{"formula": "SiC", "sg": "P6₃mc, No. 186", "case": "glide on (101̄0) with slip vector 1/3[1̄21̄0], cut through the narrow interlayer gap, 0.89 Å wide", "xc": "LDA on r2SCAN geometries", "remark": "not checked against measurements", "unstable stacking fault energy γ_usf with in-plane relaxation also allowed [mJ/m²]": 3920}
{"formula": "GaN", "sg": "P6₃mc, No. 186", "case": "[0001](101̄0) slip, interlayer distance across the slip plane: 1.84 Å", "xc": "LDA on r2SCAN geometries", "remark": "not checked against measurements; a relaxation didn't converge; the crystal came apart on this path, so it's no barrier to slip", "unstable stacking fault energy γ_usf with relaxation only normal to the slip plane [mJ/m²]": 4534}
{"formula": "Pd", "sg": "Fm3̄m, No. 225", "case": "glide on (111) with slip vector 1/6[112̄], generalized planar fault energy path for twinning, starting from an existing ISF, slip on the adjacent plane", "xc": "RPBE on r2SCAN geometries", "remark": "not checked against measurements", "unstable SFE with respect to the perfect crystal, out-of-plane relaxation only [mJ/m²]": 250, "total fault energy after complete slip with respect to the perfect lattice (normal relaxation only) [mJ/m²]": 125}
{"formula": "BN", "sg": "F4̄3m, No. 216", "case": "glide on (111) with slip vector 1/2[11̄0], cut through the narrowly spaced double layer, i.e. the glide set", "xc": "r2SCAN", "remark": "not checked against measurements", "unstable stacking fault energy γ_usf with relaxation only normal to the slip plane [mJ/m²]": 11905, "normalised shear displacement at the peak of the γ-line, out-of-plane relaxation only": 0.5, "peak restoring shear stress from the GSFE curve, normal-only relaxation [GPa]": 159.62}
{"formula": "ZnS", "sg": "P6₃mc, No. 186", "case": "glide on (0001) with slip vector 1/3[21̄1̄0], shuffle-set slip", "xc": "r2SCAN", "remark": "not checked against measurements", "unstable stacking fault energy γ_usf with in-plane relaxation also allowed [mJ/m²]": 858, "fractional slip displacement at the energy maximum, with lateral as well as normal relaxation": 0.5}
{"formula": "Ti", "sg": "P6₃/mmc, No. 194", "case": "glide on (101̄0) with slip vector 1/3[1̄21̄0], 3% compressive strain normal to the plane, including the work done against the constant normal stress", "xc": "r2SCAN", "remark": "not checked against measurements; this method probably overstates the magnetism", "unstable stacking fault energy γ_usf with in-plane relaxation also allowed [mJ/m²]": 378, "fractional slip displacement at the energy maximum, with lateral as well as normal relaxation": 0.62}
{"formula": "AuSn", "sg": "P63/mmc", "case": "slip by 1/3[2-1-10] on (01-11), between atomic planes 1.30 Å apart", "xc": "PBEsol on r2SCAN geometries", "remark": "not checked against measurements", "unstable stacking fault energy γ_usf with relaxation only normal to the slip plane [mJ/m²]": 772}
{"formula": "Mg", "sg": "P63/mmc", "case": "slip by 1/3[2-1-10] on (0001)", "xc": "LDA on r2SCAN geometries", "remark": "not checked against measurements", "unstable stacking fault energy γ_usf with in-plane relaxation also allowed [mJ/m²]": 97.8}
{"formula": "GaP", "sg": "F4̄3m, No. 216", "case": "glide on (110) with slip vector 1/2[11̄0]", "xc": "PBEsol on r2SCAN geometries", "remark": "not checked against measurements", "unstable stacking fault energy γ_usf with relaxation only normal to the slip plane [mJ/m²]": 1722}
{"formula": "Ir", "sg": "Fm3̄m, No. 225", "case": "glide on (111) with slip vector 1/6[112̄], generalized planar fault energy path for twinning, starting from an existing ISF, slip on the adjacent plane", "xc": "r2SCAN", "remark": "not checked against measurements", "unstable SFE with respect to the perfect crystal, out-of-plane relaxation only [mJ/m²]": 988, "normalised shear displacement at the peak of the γ-line, out-of-plane relaxation only": 0.5, "peak restoring shear stress from the GSFE curve, normal-only relaxation [GPa]": 11.34, "total fault energy after complete slip with respect to the perfect lattice (normal relaxation only) [mJ/m²]": 409}
{"formula": "CoAl", "sg": "Pm3̄m, No. 221", "case": "[001](110) slip, εxx = εyy = −2%, with x and y in the plane", "xc": "RPBE on r2SCAN geometries", "remark": "not checked against measurements", "unstable stacking fault energy γ_usf with relaxation only normal to the slip plane [mJ/m²]": 1796}
{"formula": "ZnSe", "sg": "F4̄3m, No. 216", "case": "glide on (111) with slip vector 1/2[11̄0], shuffle set, εxx = εyy = +2% with x and y in the slip plane", "xc": "HSE06 on r2SCAN geometries", "remark": "not checked against measurements", "unstable stacking fault energy γ_usf with relaxation only normal to the slip plane [mJ/m²]": 873}